First-principles data

PBEsol predicts that AgAl7 (Pmmm) (remark: without LO-TO splitting) has a highest phonon wavenumber at q = 0 (without LO–TO splitting) of 314 cm^-1.
r²SCAN+D3(BJ) predicts that K2P2Si (#72) (remark: without LO-TO splitting) has a highest phonon wavenumber at q = 0 (without LO–TO splitting) of 493 cm^-1.
PBEsol+D3 gives BrO4Sb3 (#123) (remark: without LO-TO splitting) a highest phonon wavenumber at q = 0 (without LO–TO splitting) of 506 cm^-1.
LDA gives C2Ge3Sn (#156) (at 5 GPa) (remark: without LO-TO splitting) a highest phonon wavenumber at q = 0 (without LO–TO splitting) of 679 cm^-1.
rVV10 predicts that LiS8 (#2) (at 1.5 GPa) (remark: without LO-TO splitting) has a highest phonon wavenumber at q = 0 (without LO–TO splitting) of 672 cm^-1.
CHGNet 0.3.0 (machine-learned potential) predicts that Ba2O6RuZn (#225) (+2% uniaxial strain along [111], other dimensions held) (remark: not the ground state; without LO-TO splitting) has a highest phonon wavenumber at q = 0 (without LO–TO splitting) of 640 cm^-1.
PBEsol gives As5Ga7PSb (#160) (remark: without LO-TO splitting) a highest phonon wavenumber at q = 0 (without LO–TO splitting) of 345 cm^-1.
PBEsol predicts that Al2HgTe4 (#111) (remark: without LO-TO splitting) has a highest phonon wavenumber at q = 0 (without LO–TO splitting) of 341 cm^-1.
PET-MAD-S 1.6 (machine-learned potential) gives TaMoSi2 (Pmm2) (remark: doubtful: it relaxed to a cell whose proportions differ from the given one's by over 8%; without LO-TO splitting) a highest phonon wavenumber at q = 0 (without LO–TO splitting) of 412 cm^-1.
r2SCAN predicts that Au5Cr2Rh (#139) (remark: without LO-TO splitting) has a highest phonon wavenumber at q = 0 (without LO–TO splitting) of 202 cm^-1.
SevenNet-0 (machine-learned potential) predicts that Rb4HClBr2 (P2/m) (remark: without LO-TO splitting) has a highest phonon wavenumber at q = 0 (without LO–TO splitting) of 568 cm^-1.
PBEsol predicts that NbWMo2 (P4/mmm) (remark: without LO-TO splitting) has a highest phonon wavenumber at q = 0 (without LO–TO splitting) of 274 cm^-1.